{"formula": "ReCe3N6", "sg": "#36", "xc": "DFT (r2SCAN)", "total spin magnetic moment with spin-orbit coupling [μB per formula unit]": 0.96}
{"formula": "Ba8PtN2", "sg": "C2/c", "xc": "r2SCAN+rVV10", "total spin magnetic moment with spin-orbit coupling [μB per formula unit]": 0.40}
{"formula": "V3Hg2Br8", "sg": "#12", "xc": "r2SCAN+U+rVV10", "total spin magnetic moment with spin-orbit coupling [μB per formula unit]": 7.01}
{"formula": "Ni5Hf", "sg": "#65", "xc": "DFT (r2SCAN)", "total spin magnetic moment with spin-orbit coupling [μB per formula unit]": 1.04}